Simulation summary

Q: What does HSE06 on r2SCAN geometries give for a Zn atom (neighbours O at 1.93, 1.94 and 1.98 Å; H at 1.71 Å; nearest metal Zn at 2.87 Å; 1.71 Å from the defect) at an O vacancy holding one H (charge 0; as H on metal; the missing O was bonded to 2 Ga and 1 Zn; nearest metals Zn at 1.6 Å, Ga at 1.9 Å, Ga at 2.7 Å, Zn at 2.8 Å and Zn at 3.6 Å) in low-density a-InGaZnO₄ (ρ = 5.24 g/cm³) (remark: a learned potential made the glass; this form is never the stable one in HSE06)?
A: The spin-up minus spin-down s-electron count in the atomic PAW sphere is 0.006 electrons, the spin-up minus spin-down p occupancy of the atom's PAW sphere is 0.008 electrons and the d-orbital spin population in the atom's PAW sphere is 0.003 electrons.